DFT results

AlAuCo (F-43m)
functional: DFT-PBEsol
remark: not the ground state
ΔE_f: 0.15 eV per atom

PtNbSTe3 (P3m1)
functional: RPA@r²SCAN
ΔE_f: -0.52 eV per atom

SnHf2Se6 (R-3)
functional: r²SCAN+D3(BJ)
ΔE_f: -1.14 eV per atom

Ga2Rh3Ca (P6/mmm)
functional: DFT (LDA)
ΔE_f: -0.65 eV per atom

C2H4O2SSe (Pc)
functional: rVV10
ΔE_f: -0.32 eV per atom

C12H12Cl12 (P-1)
functional: rVV10
ΔE_f: -0.24 eV per atom

Ga5Ti3 (Pmmm)
functional: DFT-PBEsol
ΔE_f: -0.49 eV per atom

BiAuLi2 (Cmcm)
functional: DFT (r2SCAN)
ΔE_f: -0.48 eV per atom

IrTiY2Si2 (P-4m2)
functional: DFT-PBEsol
ΔE_f: -0.91 eV per atom

Ga2TeSe (P-6m2), P-6m2 order with 0% unlike pairs
functional: r²SCAN+D3(BJ)
ΔE_f: -0.52 eV per atom

Pt3Fe2Mn5 (P4/mmm)
functional: PET-OMat-S (machine-learned potential)
remark: doubtful: it relaxed to a cell whose proportions differ from the given one's by over 8%
ΔE_f: -0.15 eV per atom

SnPd2SrP (I4mm)
functional: DFT-PBEsol
ΔE_f: -0.79 eV per atom

CdHg2Zn2S5 (R3m)
functional: MACE-MPA-0+D3(BJ) (machine-learned potential)
ΔE_f: -0.53 eV per atom

PtNi3S6 (R-3), R-3 order with 12% unlike pairs
functional: DFT-PBEsol
ΔE_f: -0.38 eV per atom

Ni5Rh4Ru (P3m1)
functional: AM05
remark: doubtful: it includes the strain energy of another functional's geometry
ΔE_f: 0.10 eV per atom

Mo2Ag3Co3 (Amm2)
functional: DFT (r2SCAN)
remark: doubtful: it includes the strain energy of another functional's geometry
ΔE_f: 0.59 eV per atom

Rb2SnH5F (I4mm)
functional: DFT (LDA)
ΔE_f: -0.62 eV per atom

InHfMg2 (P4/mmm)
functional: DFT (r2SCAN)
ΔE_f: -0.13 eV per atom

Al2CoIr2ReTi2 (P-4m2)
functional: MACE-MPA-0 (machine-learned potential)
ΔE_f: -0.74 eV per atom

Sc2AgZn (Pmma)
functional: MACE-MPA-0 (machine-learned potential)
ΔE_f: -0.33 eV per atom

SnInCu2 (Amm2)
functional: r²SCAN+SOC
remark: doubtful: it includes the strain energy of another functional's geometry
ΔE_f: 0.05 eV per atom

Cd2Pb2SSe3 (R3m)
functional: DFT (r2SCAN)
ΔE_f: -0.60 eV per atom

Ru6WTa5 (Immm)
functional: rev-vdW-DF2
remark: doubtful: it includes the strain energy of another functional's geometry
ΔE_f: -0.34 eV per atom

Sn4CuLiZrHf (Pmm2)
functional: optB86b-vdW
ΔE_f: -0.35 eV per atom

InZr6Hf (Amm2)
functional: DFT-PBEsol
remark: doubtful: it relaxed to a cell whose proportions differ from the given one's by over 8%
ΔE_f: -0.11 eV per atom

Zr2STe3 (Pm)
functional: optPBE-vdW
remark: doubtful: it includes the strain energy of another functional's geometry
ΔE_f: -1.11 eV per atom

VAgS2 (R3m)
functional: PET-OMat-S (machine-learned potential)
ΔE_f: -0.51 eV per atom

BiSeBr (P2_1/m)
functional: RPA@r²SCAN
ΔE_f: -0.63 eV per atom

BiAg5O5 (C2/m)
functional: DFT (LDA)
remark: doubtful: it includes the strain energy of another functional's geometry
ΔE_f: -0.44 eV per atom

ZnCuIrMg (Pmmm)
functional: RPA@r²SCAN
ΔE_f: -0.24 eV per atom

TaO2 (P2_1/c)
functional: WC
remark: doubtful: it includes the strain energy of another functional's geometry
ΔE_f: -2.66 eV per atom

NiNa3O2 (P4_2/mnm), ferromagnetic
functional: hybrid DFT (HSE06)
remark: doubtful: it includes the strain energy of another functional's geometry
ΔE_f: -1.22 eV per atom